Computed values

Q: What does r2SCAN+rVV10 give for Ti5ZnSb3 (P63/mcm)?
A: The magnetic moment is 0.00 Bohr magnetons per atom.

Q: What does DFT-r2SCAN give for MgCr$_{2}$O$_{7}$ (R$\bar{3}$m)?
A: The magnetic moment is 0.00 Bohr magnetons per atom.

Q: What does DFT-r2SCAN give for Cs$_{8}$Mg$_{32}$Sb$_{3}$As$_{21}$ (P4/mmm)?
A: The magnetic moment is 0.00 Bohr magnetons per atom.

Q: What does r2SCAN+rVV10 give for RbKNa2Bi2Si2O7(CO3)2 (P2)?
A: The magnetic moment is 0.00 Bohr magnetons per atom.

Q: What does r2SCANh give for Rb$_{2}$MgZn$_{2}$Si$_{2}$H$_{10}$ (P$\bar{1}$)?
A: The magnetic moment is 0.00 Bohr magnetons per atom.

Task: estimate the DFT-HSE06 result for CrAsO$_{4}$ (Imma) (remark: the magnetic order is undecided).
Answer: magnetic moment 0.17 Bohr magnetons per atom

Q: What does DFT-r2SCAN give for CuCd$_{2}$ZnS$_{4}$ (I$\bar{4}$2m)?
A: The magnetic moment is 0.00 Bohr magnetons per atom.

Task: estimate the DFT-PBEsol result for BaFe$_{3}$Ga$_{3}$ (P2$_{1}$/m).
Answer: magnetic moment 0.00 Bohr magnetons per atom

Q: What does DFT-r2SCAN give for Ni$_{4}$Rh (I4/m)?
A: The magnetic moment is 0.79 Bohr magnetons per atom.

Task: estimate the r2SCANh result for TiTa(PO$_{4}$)$_{3}$ (R3c).
Answer: magnetic moment 0.00 Bohr magnetons per atom

Task: estimate the r2SCAN+rVV10 result for Cu$_{2}$IBr (I$\bar{4}$2d).
Answer: magnetic moment 0.00 Bohr magnetons per atom

Task: estimate the DFT-r2SCAN result for La$_{4}$Pd$_{6}$O$_{19}$ (I23).
Answer: magnetic moment 0.07 Bohr magnetons per atom

Task: estimate the r2SCAN+D4 result for VO$_{2}$F·H$_{2}$O (P1).
Answer: magnetic moment 0.00 Bohr magnetons per atom

Q: What does DFT-r2SCAN give for CeNbO4 (I41/amd) (remark: the magnetic order is undecided)?
A: The magnetic moment is 0.17 Bohr magnetons per atom.

Task: estimate the rev-vdW-DF2 result for Cu$_{2}$Ga$_{4}$(NH$_{3}$)$_{2}$Se$_{7}$ (Imm2).
Answer: magnetic moment 0.00 Bohr magnetons per atom

Q: What does r2SCAN+U give for KLiCu$_{2}$Si$_{4}$O$_{10}$F$_{2}$ (C2/m)?
A: The magnetic moment is 0.00 Bohr magnetons per atom.